Computed values

Formula, Space group, Case, Functional, Remark, Result
loss of F⁻ from AlF2I on gas-phase electron attachment to leave neutral AlFI, -, -, r2SCAN-D4//ωB97X-D3(BJ), not checked against measurements, thermochemical threshold at 0 K 3.12 eV
two-atom system of uncharged Hf and Pt in free space, -, lowest electronic state identified, scalar-relativistic r2SCAN, -, energy gap between the two lowest electronic configurations found at 1 Å 0.82 eV; energy gap between the two lowest electronic configurations found at 1.1 Å 0.52 eV; energy gap between the two lowest electronic configurations found at 1.2 Å 0.18 eV; energy gap between the two lowest electronic configurations found at 1.3 Å 0.19 eV; energy gap between the two lowest electronic configurations found at 1.4 Å 0.06 eV; energy gap between the two lowest electronic configurations found at 1.5 Å 0.29 eV
clean α-Al2O3(0001), -, "C atom (bonded to 2 H, C and Zn, and to Al of the surface; C-C 1.54 Å, C-Zn 2.02 Å, C-surface Al 2.31 Å) of intact adsorbed ZnEt2, adsorbate coverage of 0.73 per nm²", r2SCAN on r2SCAN+rVV10 geometries, "at best metastable, as a reacted form is lower", atoms-in-molecules (AIM) charge on C in the ground state -0.46 e; Bader charge of C with the core hole (hole charge included) -1.22 e; adsorbate Bader electron gain in the core-hole state (overstates charge transfer) 0.17
•Ga≡N3 defect near the interface of Si3N4 on polar-face GaN, -, "Ga-face GaN(0001)/Si3N4, interface no. 1, 0.6 Å on the GaN side", TASK, one site in one model; the same calculation in HSE06 failed its lab check on Si and SiC, effective Hubbard correlation energy U of the defect at charge 0 0.76 eV
InGaZnO4, "P2/m, monoclinic", "complex formed by an In-site vacancy and a Ga-on-Zn antisite, Ga and Zn ordered in rows, charge -1, spin 1/2, on the In site with 6 O at a mean 2.19 Å, about Cs symmetry, nucleus: Ga with 4 O at 1.81 to 1.90 Å, part of the defect, 5.72 Å from the atom with the most spin", HSE06, -, ⁶⁹Ga nuclear quadrupole coupling eQV_zz/h -12.8 MHz; nuclear quadrupole coupling asymmetry η 0.45; spin density integrated over the atom's Voronoi cell 0.000 electrons
[Cu(C2H2O2S)(H2O)3] species in an aqueous medium, -, "square pyramidal, doublet, ligand bound by 1 carboxyl O and 1 thiol S; ligand, in any protonation state: thioglycolate", B3LYP-D4/C-PCM with no outer waters, -, largest harmonic wavenumber 3839 1/cm
reaction H2O2 + Ti(OH)3(NH2) → NH3 + Ti(OH)3(OOH) in aqueous solution, -, "purely implicit solvation in pure water, undissociated molecules at 1 M", ωB97M-V/C-PCM//B3LYP-D4, checked against only a few measurements, Δ_rG(25 °C) -28.2 kJ/mol
the aqueous cleavage of the As-O bond of As(OH)2-OAs(OH)2 (a cluster model of the native oxide of a III-V compound of As) by H3PO4, -, "3 further explicit waters, etchant at 1 mol/L, direct path with no adduct", B3LYP-D4/C-PCM, this method missed its lab check, Gibbs free energy increase at 25 °C between the two points that define the ωB97M-V barrier 52.0 kJ/mol